Computed values

Calculations on CuAgCdGeS3Se in P1 with HSE06 yield a mean distance from Cu to its 4 nearest neighbours of 2.358 Å. Measurements on unstrained GaAgS2 (chalcopyrite, I-42d) find a static permittivity of 8.37. With N12, we obtain for tetragonal GaAgS2 (uniaxially strained by -0.75% along [001]) a static dielectric constant of 9. With PET-OMat-S (machine-learned potential), we obtain for tetragonal AuSiP2 in No. 115 a formation energy of -0.1 eV/atom. Calculations on tetragonal Mg3BeSe4 in No. 121 with MACE-MPA-0 (machine-learned potential) yield a formation energy of -1.1 eV/atom. With HISS, we obtain for tetragonal Al2Ga2In3Sb7 in No. 119 (remark: without LO-TO splitting) a highest zone-center phonon of 337 cm-1. Experiment gives HfSe2 (P-3m1) a band gap of 1.13 eV (n-type). Calculations on orthorhombic HfSe2 in No. 70 with LDA (remark: doubtful: the gap is so narrow that the bands may be crossed or inverted) yield a calculated band gap of 0.1 eV. With r2SCAN, we obtain for tetragonal AlZnBO4 in No. 82 (+1.6% biaxial strain parallel to (001), zero out-of-plane strain) a mean distance to the nearest neighbour of 1.601 Å, a shortest distance from Al to its first shell of neighbours of 1.782 Å and a longest distance from Al to its first shell of neighbours of 1.782 Å. Calculations on tetragonal ordered LaMn2Al1.5Ga0.5C in No. 107 with MACE-MPA-0 (machine-learned potential) yield a transverse speed of sound in a polycrystal of 3.466 km/s and an elastic Debye temperature of 459.9 K. Calculations on Ga2AlP2Bi in I-4m2 with PBEsol yield a bulk modulus of 66 GPa. With r2SCAN, we obtain for orthorhombic Si7C in No. 25 (uniaxially strained by -0.8% along [100]) an energy relative to the unstrained cell of 0.594 meV/atom and a uniaxial stress, positive in tension of -1.302 GPa. With PBEsol, we obtain for tetragonal SnCuZnSiAs4 in No. 82 a density of states within about 0.4 eV of the Fermi level of 0.340 states/eV per atom, a shear modulus (Hill average) of 24.75 GPa, a Young's modulus (Hill average) of 66.56 GPa, a highest zone-centre vibration of the computed cell of 395.9 cm⁻¹, an energy of mixing from Zn2SnSiAs4 and Cu2SnSiAs4 in the I-42m structure of 12.43 meV/atom and a Poisson's ratio (Hill average) of 0.345. With AM05, we obtain for Ba4N2HI in R-3m a shear modulus (Hill average) of 19.03 GPa, a Young's modulus (Hill average) of 48.51 GPa, an elastic constant C11 of 66.57 GPa, an elastic constant C12 of 25.43 GPa and an elastic constant C13 of 19.52 GPa. With r2SCAN+rVV10, we obtain for cubic Sn2Zr6O in No. 225 a volume of 20 Å³/atom. Calculations on orthorhombic PtIrW2 in No. 25 with r2SCAN yield a volume of 15 Å³/atom. With PBEsol, we obtain for Zr3GeO8 in I-42m (remark: doubtful: two programs disagree under PBEsol) a lattice thermal conductivity across the c axis at 300 K of 4.447 W/(m K). With vdW-DF2, we obtain for tetragonal Ga2AgAsTe2 in No. 119 a highest zone-centre vibration of the computed cell of 211.2 cm⁻¹.